Within GGA-PBEsol, cubic NiFe₂ (Fm3̄m) is found to have a volume of 13 Å³ per atom.
Within GGA-PBE, rhombohedral Lu₄Fe₃C₆ (R3̄m) is found to have a formation energy from the elements of 0.5 eV/atom.
Within GGA-PBEsol, a two-dimensional structure of GeSb₂Se₂Te₂ (in-plane strain: +3.6%, biaxial) (remark: doubtful) is found to have a CBM depth below vacuum of 4.4 eV.
Within r²SCAN, Sn3Ge2Si (Cm) is found to have a distance from silicon to the closest atom in its first coordination shell of 2.407 Å and a longest Si bond length in the first coordination shell of 2.614 Å.
Within MACE-MPA-0 (machine-learned potential), trigonal SrPbO₃ (P3m1) is found to have a frequency of the lowest Γ-point optical mode (negative values denote imaginary frequencies) of 79.89 1/cm.
Within HSE06@PBE, rhombohedral SnGeSTe (R3m) (under +2.25% shear between [11̄00] and [0001]) is found to have a calculated lowest direct band-gap energy E_dir of 0.493 eV.
Within MS2, Hg6SeSTe4 (C222) (remark: doubtful: it includes the strain energy of another functional's geometry) is found to have a formation energy from the elements of -0.1 eV/atom.
Within MACE-MPA-0 (machine-learned potential), HfAl (P-6m2) is found to have a frequency of the lowest Γ-point optical mode (negative values denote imaginary frequencies) of 134.2 1/cm.